{"compound": "CH₃CH* dissociation into CH₃* and CH* on the Hf/N-terminated HfN(100) surface", "method": "harmonic transition-state theory on rev-vdW-DF2", "remark": "this method missed its lab check on barriers", "200 °C forward rate constant, log10(k/s⁻¹)": -5.4, "300 °C forward rate constant, log10(k/s⁻¹)": -2.2, "400 °C forward rate constant, log10(k/s⁻¹)": 0.0, "log₁₀(k_−1/s⁻¹), reverse step, per site with θ = 1 for each reacting adsorbate, T = 300 °C": -1.7}
{"compound": "elementary step SiH(CH₃)₃* → SiH(CH₃)₂* + CH₃* on Ru(0001) at an O precoverage of 9.8 nm⁻²", "system": "1.02 nm² cell", "method": "harmonic transition-state theory on r²SCAN+rVV10//rev-vdW-DF2", "remark": "the same calculation in rev-vdW-DF2 missed its lab check on clean surfaces' barriers; the barrier may be too high, as the path starts above the reactants' lowest state; the layer rearranges into a higher form than its reference, and a lower one may exist; DFT didn't follow the whole path; may be too fast, as any rise to the separated fragments isn't counted", "200 °C forward rate constant, log10(k/s⁻¹)": -3.8, "300 °C forward rate constant, log10(k/s⁻¹)": -1.3, "400 °C forward rate constant, log10(k/s⁻¹)": 0.5}